Computed values

1. ordered Al0.5In0.5N [Pm], Pm order with 56% unlike pairs: SCAN (remark: doubtful: it includes the strain energy of another functional's geometry) energy per atom referenced to the Pm-ordered phase with 44% unlike pairs -10.10 meV atom⁻¹